Computed values

Crystal & System & Functional & Remark & Formation energy (charge -1) [eV] \\
\hline
one F atom replacing one O atom in a-InGaZnO$_{4}$ cooled at a rate of 270 K ps⁻¹ & originally fourfold-coordinated O site, 1.88 Å to Ga, 2.18 Å to In, 2.22 Å to Ga, 2.30 Å to In, Fermi level at the bottom of the conduction band, ½F$_{2}$ and ½O$_{2}$ as references & DD-PBE0 & a learned potential made the glass; not checked against measurements; one site in one model; may include the glass's own relaxation; includes a lasting rearrangement of the glass & -0.15 \\